Computed values

Within DFT (PBEsol), Pt7Si4 in Imm2 (+1% biaxial strain in the (100) plane, other dimensions held) is found to have an avg. NN distance rNN of 2.433 angstrom, a shortest Pt–neighbor distance in the first coordination shell of 2.368 angstrom and a longest Pt–neighbour distance in the first coordination sphere of 2.966 angstrom.
rutile cobalt(II) fluoride (-4.5% biaxial strain in the (001) plane, other dimensions held) was studied in DFT (PBEsol), where its avg. NN distance rNN equals 1.916 angstrom, its shortest F–neighbor distance in the first coordination shell equals 1.916 angstrom and its longest F–neighbour distance in the first coordination sphere equals 2.002 angstrom.
PbF2 in P212121 (+2.25% shear strain between [100] and [010]) was studied in DFT (PBEsol), where its avg. NN distance rNN equals 2.311 angstrom, its shortest Pb–neighbor distance in the first coordination shell equals 2.303 angstrom and its longest Pb–neighbour distance in the first coordination sphere equals 2.694 angstrom.
Within DFT (PBE), In4P3As in Amm2 (+1.5% shear strain between [100] and [001]) is found to have an avg. NN distance rNN of 2.589 angstrom, a shortest In–neighbor distance in the first coordination shell of 2.577 angstrom and a longest In–neighbour distance in the first coordination sphere of 2.650 angstrom.
Within r2SCAN meta-GGA, Au2AgSn in P-6m2 (+1.6% biaxial strain in the (0001) plane, other dimensions held) is found to have an avg. NN distance rNN of 2.797 angstrom, a shortest Sn–neighbor distance in the first coordination shell of 2.867 angstrom and a longest Sn–neighbour distance in the first coordination sphere of 2.867 angstrom.
Within DFT (PBE), FeMnNi in Fmm2 (+2% uniaxial strain along [100], other dimensions held) is found to have an avg. NN distance rNN of 2.495 angstrom, a shortest Fe–neighbor distance in the first coordination shell of 2.483 angstrom and a longest Fe–neighbour distance in the first coordination sphere of 2.524 angstrom.
Within PBE+D3(BJ), Al4TeSe2S in P3m1 (on the lattice of Ga4TeSe2S) is found to have an avg. NN distance rNN of 2.477 angstrom and an average distance from the Al site to its 4 nearest neighbors of 2.501 angstrom.
Ca6N2PSb in P4/mmm (on the lattice of Ca6N2PAs) was studied in DFT (PBEsol), where its avg. NN distance rNN equals 2.529 angstrom and its average distance from the Sb site to its 12 nearest neighbors equals 3.351 angstrom.
Within DFT (PBEsol), GeTiO4 in P-4m2 (on the lattice of GeSnO4) is found to have an avg. NN distance rNN of 1.881 angstrom and an average distance from the Ti site to its 4 nearest neighbors of 1.879 angstrom.
CsLaO2 in P63/mmc (on the lattice of CsInO2) was studied in DFT (PBEsol), where its avg. NN distance rNN equals 2.464 angstrom and its average distance from the La site to its 6 nearest neighbors equals 2.336 angstrom.
NbW3O8 in Cmmm (+4.5% uniaxial strain along [001], other dimensions held) was studied in DFT (PBEsol) (remark: doubtful: the cells may differ in a second way, such as a distortion that only some of them made, so their differences needn't come from the stated change), where its avg. NN distance rNN equals 2.010 angstrom, its shortest O–neighbor distance in the first coordination shell equals 1.973 angstrom and its longest O–neighbour distance in the first coordination sphere equals 2.122 angstrom.
Ni2AlAs in Pmc21 (-3% biaxial strain in the (010) plane, other dimensions held) was studied in DFT (PBE), where its avg. NN distance rNN equals 2.327 angstrom, its shortest Al–neighbor distance in the first coordination shell equals 2.359 angstrom and its longest Al–neighbour distance in the first coordination sphere equals 2.504 angstrom.
A 2D sheet of MoReS3Se (+1.5% uniaxial strain along a shortest lattice vector, other dimensions held) was studied in DFT (PBEsol), where its avg. NN distance rNN equals 2.400 angstrom, its geometric thickness (center to center of the outermost atoms) equals 3.283 angstrom, its shortest Se–neighbor distance in the first coordination shell equals 2.534 angstrom and its longest Se–neighbour distance in the first coordination sphere equals 2.564 angstrom.
Within DFT (PBE), KSbO2S in P4mm (+6.75% shear strain between [001] and [110]) is found to have an avg. NN distance rNN of 2.234 angstrom, a shortest K–neighbor distance in the first coordination shell of 2.739 angstrom and a longest K–neighbour distance in the first coordination sphere of 2.845 angstrom.
Within DFT (PBEsol), In3GaP4 in Pmm2 (+3% biaxial strain in the (001) plane, other dimensions held) is found to have an avg. NN distance rNN of 2.501 angstrom, a shortest In–neighbor distance in the first coordination shell of 2.571 angstrom and a longest In–neighbour distance in the first coordination sphere of 2.612 angstrom.
Within DFT (PBE), MgZnGeO4 in I212121 (+2.4% uniaxial strain along [010], other dimensions held) is found to have an avg. NN distance rNN of 1.849 angstrom, a shortest Mg–neighbor distance in the first coordination shell of 1.997 angstrom and a longest Mg–neighbour distance in the first coordination sphere of 2.003 angstrom.